We ran HSE06-D3//r2SCAN+rVV10 on SiMe3Cl adsorbed on GaN(0001), with H on three in four of the top Ga atoms (coverage 0.95 per nm², reacted: split into SiC3H9 (on H) and Cl (on Ga), 1 Si-Cl bond opened) (remark: not checked against measurements; the slab has an unscreened polarization field; other products may be lower) and found that its reactive adsorption energy from the gas (negative if exothermic) is -1.46 eV.
We ran ωB97M-V//r2SCAN+rVV10 with a CCSD(T) cluster correction on the reaction O-VOCl2* + H → O-VOCl* + HCl (ligand's removal by a hydrogen atom; following O-H* + VOCl3 → O-VOCl2* + HCl; the grafted V is bonded to one O of the surface) on SiO2(101) surface (α-cristobalite) bearing 4.9 OH/nm² as single silanols (1.63 nm² supercell) (remark: not checked against measurements) and found that its desorption energy of the gaseous product is 0.37 eV.